Crystal & Space group & System & Method & Remark & Result \\
\hline
Sr2La2TaNbV2O12 & Pc & - & r²SCAN+U & - & bulk modulus B$_0$ 155 GPa \\
Tc2GaAlSi2 & P4mm & - & r2SCAN meta-GGA & - & shear modulus of elasticity 162 GPa; modulus of elasticity 385 GPa \\
AlGe$_2$Si$_2$As & Imm2 & - & HSE06 hybrid DFT & - & calculated E$_g$ 1.21 eV \\
NF$_3$·HF & Cm & - & r²SCAN+rVV10 & - & shear modulus of elasticity 5 GPa; modulus of elasticity 13 GPa \\
half-Heusler LiMgP & - & - & ensemble Monte Carlo (on r²SCAN's valleys corrected by HSE06) & - & drop in electron drift velocity from its peak to its value at twice the peak field 20 %; maximum electron drift velocity 1.67 10⁷ cm/s; field strength at which the electron drift velocity rises to 90% of its maximum 130 kV/cm; MC-simulated electron mobility μ$_n$ along the applied field 330 cm2/V·s; electron peak-velocity field 190 kV/cm; ensemble-averaged electron energy at a field strength of 100 kV/cm 0.094 eV \\
Cs$_2$BrCl$_5$ & P2$_1$/m & (10$\bar{1}$) surface & r²SCAN+rVV10 & - & surface energy per unit area 0.21 J/m² \\
Cu2ZnSiTeS3 & Cm & - & r2SCAN meta-GGA & - & phonon thermal conductivity κ$_{ph}$ in the direction where it is highest, from the Boltzmann equation with r2SCAN at 300 K 6.50 W/mK \\
KTlSc$_4$Te$_8$ & C2/m & - & GGA-PBEsol & - & shear modulus of elasticity 13 GPa; modulus of elasticity 32 GPa \\
Pd$_3$BeZn$_2$ & P4/mmm & - & GGA-PBEsol & - & bulk modulus B$_0$ 175 GPa \\
TlSbO$_2$ & P2/c & - & Meep, on r²SCAN with the gap of HSE06 & - & wire-grid extinction ratio (ER) at λ = 248 nm 42.4 dB; TM transmittance of the wire-grid polarizer at 248 nm 43 % \\
Hg$_2$In$_4$O$_2$SeS$_4$Cl$_2$ & Pm & - & Meep, on r²SCAN+rVV10 with the gap of HSE06 & - & wire-grid ER (193 nm) 41.6 dB; wire grid polariser transmission at 193 nm 27 % \\
GdAlO3 perovskite & Pnma & - & Boltzmann equation in r²SCAN & without scattering by spins & ratio of the largest to the smallest principal lattice thermal conductivity at 300 K calculated with r2SCAN 1.3; r2SCAN phonon thermal conductivity κ$_{ph}$ in the direction of poorest heat conduction at 300 K 8.64 W/mK; mean κ$_{lat}$ at T = 300 K obtained by solving the phonon Boltzmann equation with r2SCAN force constants 9.90 W/mK \\
Cs$_2$NpO$_4$ & I4/mmm & - & r²SCAN+U & - & bulk modulus B$_0$ 45 GPa \\
Te$_8$Se & C2 & (001) surface & r2SCAN meta-GGA & - & surface energy per unit area 0.30 J/m² \\
Sc$_{15}$Os$_5$C$_{19}$ & P$\bar{1}$ & - & r²SCAN+rVV10, from the Fermi surface & - & ⟨ħω_p⟩ 1.95 eV \\
Sc$_2$HfTi$_6$ & P6/mmm & - & r2SCAN meta-GGA & - & ΔH$_f$ 0.03 eV/atom \\
Zr$_3$Al$_2$ & P4$_2$/mnm & - & r2SCAN meta-GGA & - & shear modulus of elasticity 69 GPa; modulus of elasticity 172 GPa \\
Si$_4$ON$_4$ & Pmc2$_1$ & - & HSE06 hybrid DFT & - & calculated E$_g$ 4.34 eV \\
Zn$_4$Se$_3$S & P$\bar{4}$3m & (110) surface & r2SCAN meta-GGA & - & surface energy per unit area 0.45 J/m² \\
V$_2$Cr$_2$SiB$_6$ & Cmmm & - & linear response in PBEsol & - & electron-phonon coupling constant λ 0.24 \\
NiGeO$_3$ & R$\bar{3}$ & temperature: 300, grain: 20 & Boltzmann equation in r²SCAN+U & - & mean relative phonon linewidth at 300 K (BTE, r2SCAN+U) 1.24 %; wave-like tunneling fraction of the lattice thermal conductivity at 300 K from the Boltzmann transport equation with r2SCAN+U 1.69 % \\
SrGe$_2$O$_5$ & P$\bar{1}$ & - & r2SCAN meta-GGA & - & mass per unit volume 5.42 g/cm^3; E$_{hull}$ (compound itself excluded from the hull) 10 meV atom⁻¹; E$_{coh}$ 5.22 eV/atom \\
Li$_2$VO$_3$ & C2/m & - & r²SCAN+U, Reuss's bound at 300 K & - & bulk modulus at 300 K (Reuss average, r2SCAN+U) 103.4 GPa \\
MnV$_5$Cl$_{12}$ & C2/m & - & r²SCAN+U+rVV10 & - & largest local moment 4.47 Bohr magnetons; saturation magnetisation μ_0M_s 0.00 T; energy by which FM order is favored over the best competing order -24 meV per magnetic atom \\
LiNi$_3$Zn$_2$ & P$\bar{3}$m1 & - & r2SCAN meta-GGA & - & bulk modulus B$_0$ 142 GPa \\
HfP$_2$O$_7$ & P2$_1$/c & - & HSE06 hybrid DFT & - & calculated E$_g$ 7.12 eV \\
MnCoGe & Ima2 & - & r2SCAN meta-GGA & - & ΔH$_f$ -0.24 eV/atom \\
ZrTiN2 & R-3m & - & GGA-PBEsol & - & mass per unit volume 6.57 g/cm^3; E$_{hull}$ (compound itself excluded from the hull) 52 meV atom⁻¹; Fermi-level density of states 0.38 per eV per atom \\
CuAlSi2P4 & Pc & - & HSE06 hybrid DFT & - & magnetic moment per atom 0.00 Bohr magnetons per atom \\
Sr7Al6HfO18 & R-3 & carriers: electrons & HSE06 hybrid DFT & - & HSE06 conduction-band effective mass in the light-mass direction 0.41 m0; effective mass m* of electrons along the axis of largest mass from the HSE06 hybrid functional 0.43 m0; electron density-of-states effective mass (HSE06) 0.41 m0; assured m*$_{DOS}$,e (HSE06) 0.41 m0; n-type Fermi surface complexity factor N$_v$*K* from HSE06 1; assured electron Fermi-surface complexity factor N$_v$*K* at the HSE06 level 1 \\
SrLaMoTcO$_6$ & P2$_1$ & - & r²SCAN+U & - & calculated Kane energy parameter of the lowest vertical band-to-band transition 0.25 eV; calculated blueshift of the optical absorption onset from the electronic band gap 0.45 eV; birefringence at 589 nm 2.784; real refractive index (589 nm) 2.63 \\
Ba$_2$Y$_3$Te$_4$F$_2$ & P$\bar{3}$m1 & - & r²SCAN+rVV10 & - & shear modulus of elasticity 25 GPa; modulus of elasticity 65 GPa \\